crystal & space group & system & method & result \\
\hline
Ga2AlB2N5 & R3m & - & DFT-r2SCAN & volume 9.0 Å³ per atom \\
NiCuSb2 & P-3m1 & +2% biaxial strain in the (11-20) plane, other dimensions held & DFT-r2SCAN & lowest optical phonon at the zone centre (negative if imaginary) 96.66 cm⁻¹ \\
monoclinic zirconium titanium telluride ZrTiTe₄ & P2/m, #10 & - & r2SCAN+D3(BJ) & calculated band gap 0.00 eV \\
YAlF6 & Fm-3m & +3% biaxial strain in the (001) plane & DFT-PBEsol & calculated band gap 7.10 eV \\